Computed values

compound & space group & functional & remark & formation energy referenced to the Fm$\bar{3}$m phases of NbC and CrC [meV/atom] \\
\hline
niobium chromium carbide (Nb$_{3}$CrC$_{4}$) & Pm$\bar{3}$m, No. 221 & RPA@PBEsol & doubtful: it includes the strain energy of another functional's geometry & 48.07 \\
NbCrC2 & P4/mmm & AM05 & doubtful: it includes the strain energy of another functional's geometry & 132.6 \\
niobium chromium carbide (NbCr$_{3}$C$_{4}$) & Pm$\bar{3}$m, No. 221 & AM05 & doubtful: it includes the strain energy of another functional's geometry & 132.0 \\